| formula | space group | system | theory | remark | result |
|---|---|---|---|---|---|
| lone ruthenium atom on a free-standing one-layer 1T-SnS2 membrane with two S vacancies, one in each face and as near each other as possible | - | - | HSE06+rVV10 on r²SCAN+rVV10 geometries | the same calculation in r2SCAN+rVV10 missed its lab check | binding energy (at its deepest site, against the free atom, positive if bound) 5.68 eV; energy relative to the free atom (at the transition state for passing through) -3.78 eV; energy relative to an adatom on the pristine sheet (at its deepest site) -1.53 eV; energy relative to an adatom on the pristine sheet (at the transition state for passing through) 0.37 eV |
| one Cr atom on free-standing pristine graphene, at 4% biaxial tension | - | - | rev-vdW-DF2 on r²SCAN+rVV10 geometries | the same calculation in r2SCAN+rVV10 missed its lab check | binding energy (at its deepest site, against the free atom, positive if bound) 0.60 eV; energy relative to the free atom (at the transition state for passing through) 5.11 eV |
| single Li atom on free-standing monolayer 1H-WSe2 with one Se of the top layer substituted by O | - | - | r²SCAN+rVV10 | this method missed its lab check | binding energy (at its deepest site, against the free atom, positive if bound) 1.72 eV; energy relative to the free atom (at the transition state for passing through) 2.27 eV; energy relative to bulk Li (at its deepest site) -0.10 eV; energy relative to bulk Li (at the transition state for passing through) 3.89 eV; energy relative to an adatom on the pristine sheet (at its deepest site) -0.52 eV; energy relative to an adatom on the pristine sheet (at the transition state for passing through) 3.47 eV |
| single Pt atom on S-deficient freestanding monolayer 1T-SnS2, one S atom removed from the top surface | - | - | RPBE on r²SCAN+rVV10 geometries | the same calculation in r2SCAN+rVV10 missed its lab check | binding energy (at its deepest site, against the free atom, positive if bound) 5.22 eV; energy relative to the free atom (at the transition state for passing through) -2.99 eV; energy relative to an adatom on the pristine sheet (at its deepest site) -1.30 eV; energy relative to an adatom on the pristine sheet (at the transition state for passing through) 0.93 eV |
| Sn single atom + V_S(top) in free-standing 1H-WS2 monolayer | - | - | r²SCAN+rVV10 | this method missed its lab check | binding energy (at its deepest site, against the free atom, positive if bound) 3.09 eV; energy relative to the free atom (at the transition state for passing through) 5.09 eV; energy relative to bulk Sn (at its deepest site) 0.30 eV; energy relative to bulk Sn (at the transition state for passing through) 8.48 eV; energy relative to an adatom on the pristine sheet (at its deepest site) -2.07 eV; energy relative to an adatom on the pristine sheet (at the transition state for passing through) 6.10 eV |
| cubic Cu (copper) | Fm-3m | Ru-P complex formed by replacing two Cu atoms with one Ru and one P, 108-site supercell, 4.43 Å apart, on lattice sites 4.37 Å apart, sharing 2 host neighbours | PBEsol on rescaled r²SCAN geometries | the same calculation in r2SCAN missed its lab check on indium's pairs in Cu and Ag | binding energy (positive if they attract) 0.060 eV |
| single Ru atom on freestanding monolayer 1H-MoS2 with a top-and-bottom S pair both substituted by O | - | - | rev-vdW-DF2 on r²SCAN+rVV10 geometries | the same calculation in r2SCAN+rVV10 missed its lab check; a site away from the opening is lower | binding energy (at its deepest site, against the free atom, positive if bound) 2.79 eV; energy relative to an adatom on the pristine sheet (at its deepest site) 0.40 eV |
| one Al atom on free-standing pristine monolayer h-BN, at 2% biaxial tension | - | - | HSE06+rVV10 on r²SCAN+rVV10 geometries | the same calculation in r2SCAN+rVV10 missed its lab check | binding energy (at its deepest site, against the free atom, positive if bound) 0.35 eV; energy relative to the free atom (at the transition state for passing through) 5.48 eV |
| single Hf atom on free-standing monolayer 1H-WS2 with one S of the top layer substituted by O | - | - | HSE06+rVV10 on r²SCAN+rVV10 geometries | the same calculation in r2SCAN+rVV10 missed its lab check; a lower state that displaces an atom of the sheet isn't counted | binding energy (at its deepest site, against the free atom, positive if bound) 3.75 eV; energy relative to an adatom on the pristine sheet (at its deepest site) -1.76 eV |
| single Y atom on defective monolayer h-BN (free-standing, single B vacancy) | - | - | r²SCAN+rVV10 | this method missed its lab check | binding energy (at its deepest site, against the free atom, positive if bound) 11.51 eV; energy relative to the free atom (at the transition state for passing through) -8.15 eV; energy relative to bulk Y (at its deepest site) -7.18 eV; energy relative to bulk Y (at the transition state for passing through) -3.81 eV; energy relative to an adatom on the pristine sheet (at its deepest site) -10.90 eV; energy relative to an adatom on the pristine sheet (at the transition state for passing through) -7.53 eV |
| one Pd adatom on free-standing monolayer 1H-MoS2 with a 21.8° pentagon-heptagon tilt boundary containing S-S bonds | - | - | rev-vdW-DF2 on r²SCAN+rVV10 geometries | the same calculation in r2SCAN+rVV10 missed its lab check | binding energy (at its deepest site, against the free atom, positive if bound) 3.89 eV; energy relative to the free atom (at the transition state for passing through) -2.79 eV; energy relative to an adatom on the pristine sheet (at its deepest site) -1.55 eV; energy relative to an adatom on the pristine sheet (at the transition state for passing through) -0.44 eV |
| single Y atom on free-standing monolayer 1H-MoS2 with one S of the top layer substituted by O | - | - | RPBE on r²SCAN+rVV10 geometries | the same calculation in r2SCAN+rVV10 missed its lab check | binding energy (at its deepest site, against the free atom, positive if bound) 2.97 eV; energy relative to the free atom (at the transition state for passing through) 2.15 eV; energy relative to an adatom on the pristine sheet (at its deepest site) -1.18 eV; energy relative to an adatom on the pristine sheet (at the transition state for passing through) 3.95 eV |
| one Pd atom on free-standing pristine monolayer 1H-MoTe2 | - | - | RPBE on r²SCAN+rVV10 geometries | the same calculation in r2SCAN+rVV10 missed its lab check | binding energy (at its deepest site, against the free atom, positive if bound) 1.76 eV; energy relative to the free atom (at the transition state for passing through) -0.51 eV |
| Sr (single atom) / free-standing pristine 1L 1H-MoTe2 | - | - | rev-vdW-DF2 on r²SCAN+rVV10 geometries | the same calculation in r2SCAN+rVV10 missed its lab check | binding energy (at its deepest site, against the free atom, positive if bound) 0.93 eV; energy relative to the free atom (at the transition state for passing through) 2.06 eV |
| single Ir atom on free-standing monolayer 1H-WS2 with one S of the top layer substituted by O | - | - | r²SCAN+rVV10 | this method missed its lab check; a lower state that displaces an atom of the sheet isn't counted | binding energy (at its deepest site, against the free atom, positive if bound) 2.80 eV; energy relative to bulk Ir (at its deepest site) 4.78 eV; energy relative to an adatom on the pristine sheet (at its deepest site) 0.01 eV |
| Cu (single atom) / free-standing pristine 1L 1H-NbS2 | - | - | rev-vdW-DF2 | the same calculation in r2SCAN+rVV10 missed its lab check | binding energy (at its deepest site, against the free atom, positive if bound) 3.30 eV; energy relative to the free atom (at the transition state for passing through) -0.35 eV; energy relative to bulk Cu (at its deepest site) 0.30 eV; energy relative to bulk Cu (at the transition state for passing through) 3.25 eV |
| one Cr atom on free-standing pristine monolayer h-BN, at 6% biaxial tension | - | - | HSE06+rVV10 on r²SCAN+rVV10 geometries | the same calculation in r2SCAN+rVV10 missed its lab check | binding energy (at its deepest site, against the free atom, positive if bound) 0.24 eV; energy relative to the free atom (at the transition state for passing through) 4.06 eV |
| single W atom on free-standing graphene with a mono-H-terminated divacancy (4 rim atoms, one H each) | - | - | RPBE on r²SCAN+rVV10 geometries | the same calculation in r2SCAN+rVV10 missed its lab check; a lower state that displaces an atom of the sheet isn't counted | binding energy (at its deepest site, against the free atom, positive if bound) 0.32 eV; energy relative to an adatom on the pristine sheet (at its deepest site) -0.27 eV |
| single Mn atom on defective monolayer h-BN (free-standing, single N vacancy) | - | - | RPBE on r²SCAN+rVV10 geometries | the same calculation in r2SCAN+rVV10 missed its lab check | binding energy (at its deepest site, against the free atom, positive if bound) 2.37 eV; energy relative to an adatom on the pristine sheet (at its deepest site) -2.44 eV |
| one Cr atom on defect-free freestanding single-layer 1T-SnS2 | - | - | r²SCAN+rVV10 | this method missed its lab check | binding energy (at its deepest site, against the free atom, positive if bound) 3.20 eV; energy relative to the free atom (at the transition state for passing through) -0.43 eV; energy relative to bulk Cr (at its deepest site) 0.55 eV; energy relative to bulk Cr (at the transition state for passing through) 3.32 eV |
| lone aluminum atom on a free-standing one-layer 1T-HfS2 membrane with two S vacancies, one in each face and as near each other as possible | - | - | RPBE on r²SCAN+rVV10 geometries | the same calculation in r2SCAN+rVV10 missed its lab check | binding energy (at its deepest site, against the free atom, positive if bound) 2.32 eV; energy relative to the free atom (at the transition state for passing through) -1.26 eV; energy relative to an adatom on the pristine sheet (at its deepest site) -0.27 eV; energy relative to an adatom on the pristine sheet (at the transition state for passing through) 0.78 eV |
| one Au adatom on free-standing monolayer 1H-MoS2 with one Mo replaced by Re | - | - | r²SCAN+rVV10 | this method missed its lab check | binding energy (at its deepest site, against the free atom, positive if bound) 1.44 eV; energy relative to the free atom (at the transition state for passing through) 3.90 eV; energy relative to bulk Au (at its deepest site) 2.37 eV; energy relative to bulk Au (at the transition state for passing through) 7.71 eV; energy relative to an adatom on the pristine sheet (at its deepest site) -0.40 eV; energy relative to an adatom on the pristine sheet (at the transition state for passing through) 4.94 eV |
| one Sb atom on substrate-free graphene with a V6 hole (one C6 ring removed) and one F attached to each of its 6 rim atoms | - | - | r²SCAN+rVV10 | this method missed its lab check; a lower state that displaces an atom of the sheet isn't counted; a site away from the opening is lower | binding energy (at its deepest site, against the free atom, positive if bound) 0.11 eV; energy relative to bulk Sb (at its deepest site) 2.68 eV; energy relative to an adatom on the pristine sheet (at its deepest site) 0.06 eV |
| Ti single atom on defective free-standing 1H-MoSe2 monolayer with one missing Mo atom | - | - | HSE06+rVV10 on r²SCAN+rVV10 geometries | the same calculation in r2SCAN+rVV10 missed its lab check | binding energy (at its deepest site, against the free atom, positive if bound) 11.59 eV; energy relative to an adatom on the pristine sheet (at its deepest site) -9.73 eV |